Computed values

Compound; System; Theory; Remark; Result
PtSe2/MgCl2 heterostructure (PtSe2 bottom, MgCl2 top), layers parallel, AbC CaB stacking; stacking notation starts at the bottom, capitals mark anions, common in-plane lattice imposed on the layers; r2SCAN+rVV10; not checked against measurements; "stacking energy relative to AbC AbC 52.88 meV per unit cell; vertical separation between the closest atomic planes of neighboring layers 3.817 Å; electrostatic potential step Δφ across the slab (vacuum above minus below) 77.7 mV"
isolated GaN(0001) slab of 10 cation planes built from the P6_3mc wurtzite phase; 2×2 supercell, 3 OH⁻ adsorbed on the positive surface and as many H⁺ on the negative surface per 35 Å² cell; one-shot HSE06 on r2SCAN+rVV10 orbitals and geometries; "not checked against measurements; sensitive to the arrangement of H; the k-mesh can miss a band edge"; depth of the bulk conduction band minimum below the vacuum level of the positive polar face 2.72 eV